## Ti2Zn5Si in Pbam
PBEsol results
lattice constant a: 5.464 Å
lattice constant b: 10.93 Å
lattice constant c: 3.757 Å
density: 6.674 g/cm³
mean distance to the nearest neighbour: 2.611 Å
shortest distance between two atoms: 2.568 Å

## Rh$_{4}$NiSi$_{2}$ in R-3m, No. 166, Al$_\text{Si}$, site fraction 1/8
r2SCAN results
remark: doubtful
net spin moment of the cell: 5.471 μB
largest spin moment on one atom: 0.892 μB

## ordered Mg$_{0.5}$Cd$_{0.5}$S in P3m1, No. 156
PBEsol results
computed widest gap near the Fermi level: 1.783 eV
computed gap between filled and empty levels: 1.783 eV

## Cu$_{3}$In$_{2}$ in P-3m1, No. 164, (0001) surface plane, 16.1 Å thick film
HSE06 results
computed band gap: 0.0 eV

## Ba2ScPbO6 in Fm-3m, neutral Sc-on-Ba antisite, 30-atom cell, from the pure elements
PET-MAD-S 1.6 (machine-learned potential) results
formation energy: -2.2 eV

## NaCrSe$_{2}$ in R3m, No. 160, (11-20) surface plane, 3.7 Å thick film
PBEsol results
largest spin moment on one atom: 2.845 μB

## NaLiBe2P2 in P-3m1, (11-20) surface, 5.5 Å film
LDA results
remark: doubtful: it includes the strain energy of another functional's geometry
surface energy: 1.1 J/m2

## ordered Hf$_{0.5}$Ti$_{1.5}$C in P6$_{3}$/mmc, No. 194, neutral H$_\text{i}$, supercell size: 48 atoms, reference: pure elements
r2SCAN results
formation energy: -0.7 eV

## Ta$_{3}$V$_{2}$Mo$_{3}$ in Immm, No. 71, (010) surface plane, 11.2 Å thick film
r2SCAN+SOC results
density of states within about 0.2 eV of the Fermi level: 0.913 states/eV per atom

## Mg$_{2}$PbS$_{3}$ in P-3m1, No. 164, (11-20) surface plane, 7.6 Å thick film
r2SCAN+D3(BJ) results
electron affinity: 3.1 eV

## Ta2CrS6 in C2/m, neutral Ta vacancy, 36-atom cell, from the pure elements
SevenNet-0 (machine-learned potential) results
remark: doubtful: it includes the strain energy of another functional's geometry
formation energy: 4.1 eV

## LaYSeS in R3m, No. 160, (11-20) surface plane, 16.1 Å thick film
mBEEF results
work function: 2.5 eV

## LaNiAs$_{2}$ in P4/nmm, No. 129, (100) surface plane, 4.0 Å thick film
PBEsol results
density of states within about 0.2 eV of the Fermi level: 0.560 states/eV per atom

## ReSeTe in P-1, No. 2, sheet, 2 monolayers
HSEsol results
computed band gap: 1.5 eV

## CaYPt$_{2}$ in Fm-3m, No. 225, (110) surface plane, 7.3 Å thick film
PET-OMAD-S (machine-learned potential) results
surface energy: 1.0 J/m2

## Ac$_{2}$S$_{2}$Te in P-3m1, No. 164, (11-20) surface plane, 7.3 Å thick film
r2SCAN+D4 results
surface energy: 0.8 J/m2

## Sc$_{3}$Pd$_{2}$Zn$_{3}$ in P-62m, No. 189
MACE-MPA-0 (machine-learned potential) results
elastic constant C44: 42.57 GPa
Poisson's ratio (Hill average): 0.314
longitudinal speed of sound in a polycrystal: 4.365 km/s
transverse speed of sound in a polycrystal: 2.273 km/s
elastic Debye temperature: 286.1 K

## SrBPO$_{5}$ (strontium borophosphate) in P3$_{1}$21, No. 152, neutral He$_\text{i}$, supercell size: 24 atoms, reference: pure elements
MS2 results
remark: doubtful: it includes the strain energy of another functional's geometry
formation energy: 0.9 eV

## LiTl$_{4}$F$_{5}$ in I4/m, No. 87, S$_\text{F}$ (2-fold site), site fraction 1/15
SevenNet-l3i5 (machine-learned potential) results
substitution energy: 4.6 eV

## Hg6SeTe5 in Pm
PBEsol results
computed gap between filled and empty levels: 0.000 eV

## Hf3Zr2Se10, sheet
HSEsol results
ionization energy: 6.2 eV

## NiTe in I4/m, (100) surface, 9.0 Å film
r2SCAN results
mean distance to the nearest neighbour: 2.490 Å
distance between the film's outermost nuclei: 7.432 Å
shortest distance between two atoms: 2.423 Å

## Ba2SnBiO6 in Fm-3m, neutral Sn vacancy, 40-atom cell, from the pure elements
r2SCAN results
formation energy: 5.3 eV

## Ag2Rh2Pt5 in Imm2
r2SCAN results
mean distance from Ag to its 12 nearest neighbours: 2.801 Å